Simulation summary

* SnCd2SiP4 (I-4, No. 82): r2SCAN+rVV10 total magnetic moment per atom 0.00 μB/atom
* FeCu8Y3Sr6O22 (Pmm2, No. 25): r2SCAN+U total magnetic moment per atom 0.00 μB/atom
* TiSn3O8 (Cmmm): DFT-r2SCAN total magnetic moment per atom 0.00 μB/atom
* FeCu3Na4O8 (P2/m, No. 10): r2SCAN+U (remark: the magnetic order is undecided) total magnetic moment per atom 0.01 μB/atom
* BeMgS2 (I-42d, No. 122): DFT-r2SCAN total magnetic moment per atom 0.00 μB/atom
* InAuY (P-62m, No. 189): DFT-r2SCAN total magnetic moment per atom 0.00 μB/atom
* CaAl2S4 (calcium thioaluminate) (Fddd, No. 70): r2SCANh total magnetic moment per atom 0.00 μB/atom
* YIn2Sn (P4/mmm): DFT-PBEsol total magnetic moment per atom 0.00 μB/atom
* GaRa3SbO7 (I4mm, No. 107): DFT-r2SCAN total magnetic moment per atom 0.00 μB/atom
* NbLi7O6 (P1, No. 1): HSEsol total magnetic moment per atom 0.00 μB/atom
* Al10Fe2Tb (Cmcm, No. 63): DFT-r2SCAN (remark: 4f moments left out) total magnetic moment per atom 0.00 μB/atom
* AlInCu2S4 (I-4, No. 82): r2SCAN+rVV10 total magnetic moment per atom 0.00 μB/atom